Simulation summary

We ran DFT-PBEsol on the (110) face of TaAuAg (P4/nmm, #129) (8.1 Å thin film) and found that its surface energy is 1.9 J/m².
We ran DFT (r2SCAN) on the (010) face of In₂PAs (Cm, #8) (8.5 Å thin film) and found that its ionization potential is 5.3 eV.
We ran PET-OMat-S (machine-learned potential) on Mg₂InCuAl₃Ge₂ (Amm2, #38) and found that its formation energy is -0.1 eV per atom.
When a neutral iron vacancy (V_Fe) (site 2 of 2) in Rb₄Fe₂S₅ (P1̄, #2) (44-site supercell) is calculated with WC (remark: not the ground state), the density of states within about 0.4 eV of the Fermi level is 0.408 states/eV per atom, the spin polarisation near the Fermi level is 35.96 %, the net spin moment of the cell is 22.34 μB and the largest spin moment on one atom is 3.022 μB.
When the (001) surface of AmI2 (P21/c) (15.2 Å film) is calculated with HISS, the ionization potential is 5.1 eV.
We ran DFT-PBEsol on the (110) face of Ba₂As (Fm3̄m, #225) (8.2 Å thin film) and found that its calculated band gap is 0.0 eV.
We ran HISS on Ni₈Al (I4/mmm, #139) and found that its calculated band gap is 0.0 eV.
We ran hybrid DFT (HSE06) on the (110) face of Rb₃CrH₆ (Fm3̄m, #225) (6.2 Å thin film) and found that its electron affinity is 1.2 eV.